Simulation summary

Formula	Space group	Case	Method	Remark	Result	measured
SrHgPI	No. 25	-	HSEsol	-	calculated band-gap energy 1.57 eV	-
HfSiN₂	No. 123	-	PET-OMat-S (machine-learned potential)	-	V/N 11.2 Å3/atom	-
MgCdZnO₃	No. 156	biaxial ε∥ = -0.5%, (0001) plane	MACE-MPA-0 (machine-learned potential)	without LO-TO splitting	highest phonon wavenumber at q = 0 (without LO–TO splitting) 574 1/cm	-
Nb₃Mo₃Co₇	No. 160	-1% uniaxial deformation along [0001]	DFT-LDA	-	strain averaged over the two transverse directions 0.262 %	-
W₂MoO₉	No. 65	-	GGA-PBE	-	E_f -2.04 eV atom⁻¹	-
MnAl	Pm-3m	on the lattice of MnPt	DFT-LDA	-	magnetic moment 1.20 μ_B/atom	-
RbCdCoF₆	No. 74	-	PBE+U	-	magnetic moment 0.00 μ_B/atom	-
Hf₂Zr₂SnSe₁₀	No. 166	-	r²SCAN	-	density of electronic states g(E) within roughly 0.4 eV on either side of the Fermi level 0.285 states/eV per atom	-
AuSbAsI	P3m1	at 2 GPa	rSCAN	-	calculated band-gap energy 0.00 eV	-
LaScB₂O₆	No. 148	-	SCAN	-	V/N 11.7 Å3/atom	-
CoNiCu	No. 42	-	GGA-PBE	-	V/N 11.4 Å3/atom	-
B2 WMo	Pm-3m	-	MS2	doubtful: it includes the strain energy of another functional's geometry	E_f -0.01 eV atom⁻¹	-
Ge₃Sn	No. 187	-	GGA-PBEsol	-	D_calc 5.435 g cm⁻³; mean nearest-neighbor separation 2.499 Å; lattice parameter a 4.169 Å; c-axis lattice parameter 13.66 Å; mean Sn-site bond distance (CN = 4) 2.649 Å	-
2H-carborundum	-	+2.25% shear, axes [0001] and [1-100]	HSE06@PBE	-	calculated band-gap energy 3.16 eV	unstrained SiC (2H, P63mc): band gap 3.3 eV (indirect)
cubic cesium calcium tribromide	-	-	GGA-PBE	-	bulk modulus 20 GPa	-
SiGe	No. 51	biaxial ε∥ = -0.5%, (001) plane	Tersoff (force field)	-	lowest zone-center optical phonon frequency (negative if imaginary) 181.2 1/cm	-
SnMgO₂	No. 11	biaxial ε∥ = -1.5%, (001) plane	GGA-PBEsol	-	lattice parameter a 4.905 Å; unit cell dimension b 3.463 Å; c-axis lattice parameter 7.519 Å; D_calc 4.666 g cm⁻³; mean nearest-neighbor separation 2.035 Å; shortest Sn–neighbor distance in the first coordination shell 2.132 Å	-
platinum(IV) selenide	-	two-dimensional crystal, same cell size and shape as PtS₂	HSE	-	ionization energy 5.71 eV	-
RbBaI₃	No. 62	-	GGA-PBE	-	CBM effective mass 0.31 m₀	-
Ba2EuInP3	Pnma	-	PBE+U	-	V/N 30.7 Å3/atom	-
PdNiSi	No. 216	-	r²SCAN	-	V/N 14.3 Å3/atom	-
PbRuO₂S	No. 123	-	GGA-PBEsol	-	E_f -0.70 eV atom⁻¹	-
PdNiGeSi	No. 6	6 GPa	GGA-PBEsol	-	density of electronic states g(E) within roughly 0.4 eV on either side of the Fermi level 0.268 states/eV per atom	-
akimotoite (MgSiO3)	R-3	-	HSE03	-	calculated lowest direct bandgap 8.153 eV	MgSiO3 (enstatite, Pbca): band gap 8.8 eV (300 K, normal-incidence specular reflectance)